orthorhombic La3N2Cl3 (Cmcm)
functional: r²SCAN+rVV10
DOS effective mass m_d* of the conduction band: 1.2 m_0
conduction band effective density of states N_c at 300 K: 3.2e+19 cm⁻³
splitting between the lowest and second-lowest conduction bands: 0.00 eV
hole mass: 2.7 m_0
density-of-states mass m_d* for holes: 7.4 m_0
effective density of states at the valence band edge at 300 K: 5e+20 cm⁻³

tetragonal intermetallic Mo2Pd9Cu (P4/mmm)
functional: r²SCAN
average QTAIM atomic volume of Mo: 13.5 Å3
average QTAIM atomic volume of Pd: 15.3 Å3
average QTAIM atomic volume of Cu: 11.9 Å3